Simulation summary

Q: What does r²SCAN+rVV10 give for Sc3GeTe2 [No. 71]?
A: The equilibrium crystal shape (ECS) elongation is 1.16, the flatness of the crystal's equilibrium form is 1.091, the area fraction of the dominant facet family in the Wulff shape is 36 %, the Wulff-shape surface energy Σγ_hkl A_hkl/ΣA_hkl is 0.73 J m⁻², the nanoparticle formation energy (size 5 nm) is -1.109 eV/atom and the Wadell sphericity of the Wulff polyhedron is 0.84.

Q: What does r²SCAN give for two-layer pseudowollastonite (CaSiO3)?
A: The equilibrium crystal shape (ECS) elongation is 1.28, the flatness of the crystal's equilibrium form is 1.14, the area fraction of the dominant facet family in the Wulff shape is 27 %, the Wulff-shape surface energy Σγ_hkl A_hkl/ΣA_hkl is 0.939 J m⁻², the nanoparticle formation energy (size 5 nm) is -3.157 eV/atom and the Wadell sphericity of the Wulff polyhedron is 0.90.

Task: estimate the r²SCAN result for Sc3GeN2 [P63/mmc].
Answer: equilibrium crystal shape (ECS) elongation 1.61, flatness of the crystal's equilibrium form 1, area fraction of the dominant facet family in the Wulff shape 56 %, Wulff-shape surface energy Σγ_hkl A_hkl/ΣA_hkl 1.64 J m⁻², nanoparticle formation energy (size 5 nm) -1.516 eV/atom and Wadell sphericity of the Wulff polyhedron 0.91

Task: estimate the r²SCAN result for MgHf3O [No. 63].
Answer: equilibrium crystal shape (ECS) elongation 1.09, flatness of the crystal's equilibrium form 1.024, area fraction of the dominant facet family in the Wulff shape 31 %, Wulff-shape surface energy Σγ_hkl A_hkl/ΣA_hkl 1.67 J m⁻², nanoparticle formation energy (size 5 nm) -0.784 eV/atom and Wadell sphericity of the Wulff polyhedron 0.95

Q: What does r²SCAN give for C14 WFe2?
A: The equilibrium crystal shape (ECS) elongation is 1, the flatness of the crystal's equilibrium form is 1, the area fraction of the dominant facet family in the Wulff shape is 27 %, the Wulff-shape surface energy Σγ_hkl A_hkl/ΣA_hkl is 2.91 J m⁻², the nanoparticle formation energy (size 5 nm) is 0.419 eV/atom and the Wadell sphericity of the Wulff polyhedron is 0.98.

Q: What does r²SCAN+rVV10 give for CdSnBi2 [I-42d] (remark: with most of the surface rearranged)?
A: The equilibrium crystal shape (ECS) elongation is 1.04, the flatness of the crystal's equilibrium form is 1, the area fraction of the dominant facet family in the Wulff shape is 49 %, the Wulff-shape surface energy Σγ_hkl A_hkl/ΣA_hkl is 0.448 J m⁻², the nanoparticle formation energy (size 5 nm) is 0.212 eV/atom and the Wadell sphericity of the Wulff polyhedron is 0.97.

Q: What does r²SCAN+rVV10 give for Pd4S [P-421c]?
A: The equilibrium crystal shape (ECS) elongation is 1, the flatness of the crystal's equilibrium form is 1.037, the area fraction of the dominant facet family in the Wulff shape is 29 %, the Wulff-shape surface energy Σγ_hkl A_hkl/ΣA_hkl is 1.54 J m⁻², the nanoparticle formation energy (size 5 nm) is -0.053 eV/atom and the Wadell sphericity of the Wulff polyhedron is 0.97.

Q: What does r²SCAN+rVV10 give for Y4Al2N [No. 139] (remark: with most of the surface rearranged)?
A: The equilibrium crystal shape (ECS) elongation is 1, the flatness of the crystal's equilibrium form is 1.594, the area fraction of the dominant facet family in the Wulff shape is 37 %, the Wulff-shape surface energy Σγ_hkl A_hkl/ΣA_hkl is 1.09 J m⁻², the nanoparticle formation energy (size 5 nm) is -0.541 eV/atom and the Wadell sphericity of the Wulff polyhedron is 0.91.

Q: What does r²SCAN+rVV10 give for chalcopyrite ZnSnAs2 [I-42d]?
A: The equilibrium crystal shape (ECS) elongation is 1.08, the flatness of the crystal's equilibrium form is 1, the area fraction of the dominant facet family in the Wulff shape is 32 %, the Wulff-shape surface energy Σγ_hkl A_hkl/ΣA_hkl is 0.837 J m⁻², the nanoparticle formation energy (size 5 nm) is -0.087 eV/atom and the Wadell sphericity of the Wulff polyhedron is 0.97.

Task: estimate the r²SCAN result for TiNi7 [No. 187].
Answer: equilibrium crystal shape (ECS) elongation 1, flatness of the crystal's equilibrium form 1.01, area fraction of the dominant facet family in the Wulff shape 35 %, Wulff-shape surface energy Σγ_hkl A_hkl/ΣA_hkl 2.29 J m⁻², nanoparticle formation energy (size 5 nm) 0.052 eV/atom and Wadell sphericity of the Wulff polyhedron 0.95

Task: estimate the r²SCAN result for Sc5Ni4Ge6 [No. 71].
Answer: equilibrium crystal shape (ECS) elongation 1.2, flatness of the crystal's equilibrium form 1.02, area fraction of the dominant facet family in the Wulff shape 28 %, Wulff-shape surface energy Σγ_hkl A_hkl/ΣA_hkl 1.465 J m⁻², nanoparticle formation energy (size 5 nm) -0.606 eV/atom and Wadell sphericity of the Wulff polyhedron 0.95

Task: estimate the r²SCAN result for orthorhombic BaSi2 [No. 62].
Answer: equilibrium crystal shape (ECS) elongation 1.015, flatness of the crystal's equilibrium form 1.02, area fraction of the dominant facet family in the Wulff shape 26 %, Wulff-shape surface energy Σγ_hkl A_hkl/ΣA_hkl 0.52 J m⁻², nanoparticle formation energy (size 5 nm) -0.335 eV/atom and Wadell sphericity of the Wulff polyhedron 0.95

Q: What does r²SCAN+rVV10 give for arsenopyrite-type RuSbTe [P21/c]?
A: The equilibrium crystal shape (ECS) elongation is 1.03, the flatness of the crystal's equilibrium form is 1.08, the area fraction of the dominant facet family in the Wulff shape is 24 %, the Wulff-shape surface energy Σγ_hkl A_hkl/ΣA_hkl is 1.30 J m⁻², the nanoparticle formation energy (size 5 nm) is -0.142 eV/atom and the Wadell sphericity of the Wulff polyhedron is 0.93.

Q: What does r²SCAN give for NbMnGe [P-62m]?
A: The equilibrium crystal shape (ECS) elongation is 1, the flatness of the crystal's equilibrium form is 1.04, the Wulff-shape surface energy Σγ_hkl A_hkl/ΣA_hkl is 1.899 J m⁻², the nanoparticle formation energy (size 5 nm) is -0.202 eV/atom and the Wadell sphericity of the Wulff polyhedron is 0.95.

Task: estimate the r²SCAN result for CaYIn [No. 194].
Answer: equilibrium crystal shape (ECS) elongation 1, flatness of the crystal's equilibrium form 1.16, area fraction of the dominant facet family in the Wulff shape 35 %, Wulff-shape surface energy Σγ_hkl A_hkl/ΣA_hkl 0.974 J m⁻², nanoparticle formation energy (size 5 nm) -0.292 eV/atom and Wadell sphericity of the Wulff polyhedron 0.97

Task: estimate the r²SCAN result for scheelite-type ZrGeO4.
Answer: equilibrium crystal shape (ECS) elongation 1, flatness of the crystal's equilibrium form 1.33, area fraction of the dominant facet family in the Wulff shape 35 %, Wulff-shape surface energy Σγ_hkl A_hkl/ΣA_hkl 1.41 J m⁻², nanoparticle formation energy (size 5 nm) -2.684 eV/atom and Wadell sphericity of the Wulff polyhedron 0.95